| formula | theory | remark | log10 of the reaction probability per collision (100 °C, high-pressure limit) | log10 of the reaction probability per collision (200 °C, high-pressure limit) | log10 of the reaction probability per collision (300 °C, high-pressure limit) | log10 of the reaction probability per collision (400 °C, high-pressure limit) |
|---|---|---|---|---|---|---|
| the gas-phase protolysis Sn(CH3)2F2 + HF → Sn(CH3)F3 + CH4 | transition-state theory with Eckart tunneling on ωB97M-V//ωB97X-D3(BJ) | this method missed its lab check on rates | -17.2 | -14.5 | -12.6 | -11.3 |
| the gas-phase protolysis BCl3 + (CH3)3CNH2 → BCl2NHC(CH3)3 + HCl | transition-state theory with Eckart tunneling on ωB97M-V//ωB97X-D3(BJ) | this method missed its lab check on rates | -5.9 | -5.8 | -5.8 | -5.7 |